| compound | case | functional | remark | Ti-Si bond length (min) [angstrom] | d$_{max}$(Ti–Si) [angstrom] | distance from surface Ti to the bonded Xe atom of the adsorbate [angstrom] |
|---|---|---|---|---|---|---|
| bare, unpassivated (001) surface of the C54 polymorph of TiSi$_2$ | surface Ti atom (bonded to 8 Si, and to Xe of the adsorbate; 0.1 Å below the adsorbate-free surface's top heavy atom) beside reacted XeF2 (split into Xe (on Ti) and 2 × F (on Ti)), adsorbed at a surface density of 0.64 × 10¹⁴ per cm² | r²SCAN+rVV10 | the thin slab distorts; the surface is metastable, as it has a lower form; other products may be lower | 2.54 | 2.99 | 3.09 |